First-principles data

Q: What does PBEsol give for TiCr2AlC2 (P63/mmc, No. 194) (uniaxial [0001] strain of +1%)?
A: The mean transverse strain ε_trans is -0.299 %.

Q: What does r2SCAN give for In3GaBSb5 (R3m, No. 160) (uniaxial [0001] strain of -2%)?
A: The mean transverse strain ε_trans is 0.526 %.

Task: estimate the HSE06 result for Li2CaPbCl6 (R3, No. 146) (uniaxial [0001] strain of +1.5%).
Answer: mean transverse strain ε_trans -0.248 %

Q: What does r2SCAN give for HfZrPt2AlBi (I-4) (+2% uniaxial strain along [001])?
A: The mean transverse strain ε_trans is -0.626 %.

Q: What does PBEsol give for HfTiCoIn (P4mm, No. 99) (uniaxial [110] strain of -1%)?
A: The mean transverse strain ε_trans is 0.480 %.

Q: What does HSE06 give for AgIn2F7 (R-3m) (-0.75% uniaxial strain along [0001])?
A: The mean transverse strain ε_trans is 0.182 %.

Task: estimate the r2SCAN result for BaMgNi5P2 (P4/mmm, No. 123) (uniaxial [110] strain of -0.5%).
Answer: mean transverse strain ε_trans 0.242 %

Q: What does PBEsol give for tetragonal perovskite KMnF3 (I4/mcm, No. 140) (uniaxial [001] strain of +1.5%) (remark: not the ground state)?
A: The mean transverse strain ε_trans is -0.525 %.

Q: What does r2SCAN give for V5Mo3 (P4/mmm, No. 123) (uniaxial [001] strain of -1.2%)?
A: The mean transverse strain ε_trans is 0.372 %.

Q: What does HSE06 give for RbMg4Sb3 (P4/mmm, No. 123) (uniaxial [001] strain of -1%)?
A: The mean transverse strain ε_trans is 0.128 %.

Q: What does r2SCAN give for HfTiAg10 (I4/mmm) (+1% uniaxial strain along [001])?
A: The mean transverse strain ε_trans is -0.425 %.

Q: What does r2SCAN give for ZrIr6Al (P4/mmm) (+1% uniaxial strain along [001])?
A: The mean transverse strain ε_trans is -0.379 %.

Task: estimate the r2SCAN result for WC-type ZrTe (uniaxial [1-100] strain of +1.5%).
Answer: mean transverse strain ε_trans -0.420 %

Q: What does HSE06+D3 give for Bi4As2Se3 (P-3m1) (+0.75% uniaxial strain along [1-100])?
A: The mean transverse strain ε_trans is -0.215 %.

Q: What does r2SCAN give for MoSi2-type Ti2Pd (I4/mmm) (+1.5% uniaxial strain along [001])?
A: The mean transverse strain ε_trans is -0.579 %.

Task: estimate the HSE06 result for SiC (P3m1, No. 156) (uniaxial [1-100] strain of +2%).
Answer: mean transverse strain ε_trans -0.271 %

Task: estimate the r2SCAN result for Al4GaN4As (I-4m2, No. 119) (uniaxial [001] strain of -1.5%).
Answer: mean transverse strain ε_trans 0.563 %

Task: estimate the r2SCAN result for Hf6NiGa2 (P-62m) (-0.5% uniaxial strain along [0001]).
Answer: mean transverse strain ε_trans 0.119 %

Task: estimate the r2SCAN result for LiIn5S4Se4 (P-42m, No. 111) (uniaxial [110] strain of +2%).
Answer: mean transverse strain ε_trans -0.548 %

Task: estimate the HSE06+D3 result for Zr2TiS3Se3 (R3, No. 146) (uniaxial [11-20] strain of -0.5%).
Answer: mean transverse strain ε_trans 0.105 %

Q: What does PBEsol give for Li2BaCd2Ge2 (R-3m, No. 166) (uniaxial [1-100] strain of +1%)?
A: The mean transverse strain ε_trans is -0.252 %.

Q: What does r2SCAN give for tetragonal YC2 (I4/mmm) (+1% uniaxial strain along [110])?
A: The mean transverse strain ε_trans is -0.139 %.

Q: What does r2SCAN give for ScAg2O4 (I41/a) (+1.5% uniaxial strain along [001])?
A: The mean transverse strain ε_trans is -0.443 %.

Task: estimate the r2SCAN result for La2PdPtGe2N2 (P-4m2, No. 115) (uniaxial [110] strain of +1.6%).
Answer: mean transverse strain ε_trans -0.495 %